Computed values

crystal, symmetry, functional, result
Ba2GdO3Br, No. 129, r2SCAN meta-GGA, size of the Br NMR quadrupolar coupling CQ 17.1 MHz; position of the highest-frequency peak in the bromine NQR spectrum 8.57 MHz
Ti2CrNi, P4/mmm, r2SCAN meta-GGA, size of the Cr NMR quadrupolar coupling CQ 11.8 MHz; position of the highest-frequency peak in the chromium NQR spectrum 5.90 MHz; EFG tensor eigenvalue Vzz for Ni -2.32 ×10²¹ V/m²; η of the EFG at Ni 0.00; size of the Ni NMR quadrupolar coupling CQ 9.08 MHz; position of the highest-frequency peak in the nickel NQR spectrum 4.54 MHz
Sc5Ni2Pd, I4/mcm, r2SCAN meta-GGA, size of the Pd NMR quadrupolar coupling CQ 20.4 MHz; position of the highest-frequency peak in the palladium NQR spectrum 6.12 MHz
Li2BaSiS4, No. 121, r2SCAN meta-GGA, size of the Ba NMR quadrupolar coupling CQ 13.5 MHz; position of the highest-frequency peak in the barium NQR spectrum 6.77 MHz; EFG tensor eigenvalue Vzz for Si 0.028 ×10²¹ V/m²; η of the EFG at Si 0.00; EFG tensor eigenvalue Vzz for S 10.4 ×10²¹ V/m²; η of the EFG at S 0.08
Ba2GePo2S2, No. 11, r²SCAN+rVV10, size of the S NMR quadrupolar coupling CQ 21.6 MHz; position of the highest-frequency peak in the sulfur NQR spectrum 10.8 MHz
CsK2AlO3, C2/m, r2SCAN meta-GGA, size of the Al NMR quadrupolar coupling CQ 10.3 MHz; position of the highest-frequency peak in the aluminum NQR spectrum 3.08 MHz
La2PdPt3Si4, No. 115, r2SCAN meta-GGA, size of the Pd NMR quadrupolar coupling CQ 43.8 MHz; position of the highest-frequency peak in the palladium NQR spectrum 13.1 MHz
Ru2TiSn, No. 123, r2SCAN meta-GGA, size of the Ti NMR quadrupolar coupling CQ 12.7 MHz; position of the highest-frequency peak in the titanium NQR spectrum 2.73 MHz; EFG tensor eigenvalue Vzz for Sn 7.92 ×10²¹ V/m²; η of the EFG at Sn 0.00
Ni2Au2In, Imma, r2SCAN meta-GGA, size of the In NMR quadrupolar coupling CQ 206 MHz; position of the highest-frequency peak in the indium NQR spectrum 32.4 MHz
CsRb2YCl6, No. 14, r²SCAN+rVV10, size of the Rb NMR quadrupolar coupling CQ 9.97 MHz; position of the highest-frequency peak in the rubidium NQR spectrum 5.19 MHz; EFG tensor eigenvalue Vzz for Y 1.53 ×10²¹ V/m²; η of the EFG at Y 0.52
Bi2NiGaO6, R3, r²SCAN+U, size of the Ga NMR quadrupolar coupling CQ 10.3 MHz; position of the highest-frequency peak in the gallium NQR spectrum 5.13 MHz
C6H12CuN2O4, No. 14, r²SCAN+rVV10, size of the Cu NMR quadrupolar coupling CQ 51.6 MHz; position of the highest-frequency peak in the copper NQR spectrum 26.2 MHz